The reaction O-H* + Mo(C6H6)2 → O-Mo(C6H6)(C6H6·H)* at a full inhibitor layer of acetic acid (bound by AcOH + OH* → C2H3O2* + H2O; 3.4 per nm²) on amorphous SiO2 with 4.1 OH per nm² (1.45 nm² cell) was studied in r2SCAN+rVV10 (remark: not checked against measurements; a structure isn't fully relaxed; one patch of a glass that a learned potential made; the slab has a lower form), where its transition-state energy (relative to the separated reactants) equals 1.88 eV, its shift of the transition-state energy by the inhibitor (inhibited less uninhibited surface, each at its best site) equals 1.87 eV and its reaction energy (from the separated reactants to the adsorbed products) equals 1.21 eV.